Calculations on interstitial N in orthorhombic GaZr3O in Cmcm, no. 63 with DFT-r2SCAN yield a volume occupied by a single inserted N atom of 5.0 Å3 and a N-induced change in net cell magnetic moment (one atom added) of 0.00 μB.

With r2SCAN+rVV10, we obtain for tetragonal Bi4Sc5As in I4/mmm, no. 139 a ΔH_f of -0.97 eV atom⁻¹.

Calculations on a N-for-O substitution in LTA-type zeolite SiO2 with r2SCAN, against HSE06's band edges yield a donor depth below E_c of 6.40 eV, an energy separation between the deepest defect level and the nearest band edge of 3.47 eV, a defect acceptor level above the valence band edge of 3.90 eV, a classical capture barrier of 1.47 eV and a peak position of the acceptor luminescence band of 2.68 eV.

Calculations on orthorhombic PbHf3N in Cmcm, no. 63 with DFT-r2SCAN yield a ΔH_f of -0.86 eV atom⁻¹.